DFT results

1. trigonal SnMo3S5Se3 (P3m1), neutral Se on the Mo site (next to 6 S), vs. pure elements, 36 atoms/cell: LDA (remark: doubtful: it includes the strain energy of another functional's geometry) defect formation enthalpy ΔHf 4.65 eV
2. tetragonal Pd3Zr (I4/mmm), neutral Pd on the Zr site, supercell of 32 atoms, under zirconium-rich conditions: LDA (remark: doubtful: it includes the strain energy of another functional's geometry) defect formation enthalpy ΔHf 4.15 eV
3. triclinic Zr5N2 (P-1), neutral vacancy on the Zr sublattice (site 1 of 3), supercell of 28 atoms, under nitrogen-rich conditions: r2SCAN defect formation enthalpy ΔHf 2.17 eV
4. Mg3Zn4S5Se2 (R3m), neutral Cu interstitial, 42-atom cell, from the pure elements: WC (remark: doubtful: it includes the strain energy of another functional's geometry) defect formation enthalpy ΔHf 2.90 eV
5. orthorhombic CdPb5S3Se3 (Pmm2), neutral native Cd interstitial, vs. pure elements, 24 atoms/cell: r2SCAN defect formation enthalpy ΔHf 1.75 eV
6. hexagonal NiY2Ge3 (P6/mmm), neutral vacancy on the Ge sublattice, vs. pure elements, 24 atoms/cell: HSE06 (remark: doubtful: it includes the strain energy of another functional's geometry) defect formation enthalpy ΔHf 2.01 eV
7. tetragonal Ni6TiGe (P4/mmm), neutral vacancy on the Ge sublattice, vs. pure elements, 32 atoms/cell: r2SCAN+rVV10 defect formation enthalpy ΔHf 2.94 eV
8. hexagonal AlCrTiC (P-6m2), neutral Al on the Cr site, vs. pure elements, 32 atoms/cell: r2SCAN (remark: doubtful: the cells may be in different spin or electronic states, so their differences needn't come from the stated change) defect formation enthalpy ΔHf -0.77 eV
9. tetragonal SnMnLi2Se4 (I-4), neutral native Se interstitial, vs. pure elements, 32 atoms/cell: r2SCAN defect formation enthalpy ΔHf 1.47 eV
10. hexagonal Al6Pd4Ca (P-6m2), neutral Pd on the Al site (12-fold site), vs. pure elements, 33 atoms/cell: PBEsol defect formation enthalpy ΔHf 0.40 eV
11. monoclinic HgCd3Se4 (Pm), neutral vacancy on the Se sublattice (site 3 of 4), vs. pure elements, 32 atoms/cell: HSE06 (remark: doubtful: it includes the strain energy of another functional's geometry) defect formation enthalpy ΔHf 2.13 eV
12. triclinic Sc6GeAs2Te3 (P-1), neutral Ge on the Sc site (next to 2 As, 1 Ge and 3 Te), vs. pure elements, 36 atoms/cell: PET-OMat-S (machine-learned potential) defect formation enthalpy ΔHf 2.66 eV
13. rhombohedral Ir6Nb7 (R-3m), neutral interstitial N, supercell of 52 atoms, under iridium-rich conditions: PET-OMat-S (machine-learned potential) defect formation enthalpy ΔHf -0.27 eV
14. triclinic CdAuCs2O (P-1), neutral vacancy on the Cs sublattice (3-fold site), vs. pure elements, 30 atoms/cell: optB88-vdW (remark: doubtful: it includes the strain energy of another functional's geometry) defect formation enthalpy ΔHf 1.81 eV
15. tetragonal Al2Y3 (P4/mbm), neutral vacancy on the Al sublattice, supercell of 30 atoms, under yttrium-rich conditions: rev-vdW-DF2 (remark: doubtful: it includes the strain energy of another functional's geometry) defect formation enthalpy ΔHf 0.94 eV
16. monoclinic Pb2SrO2Cl2 (C2/m), neutral interstitial Li, vs. pure elements, 28 atoms/cell: rVV10 defect formation enthalpy ΔHf -0.55 eV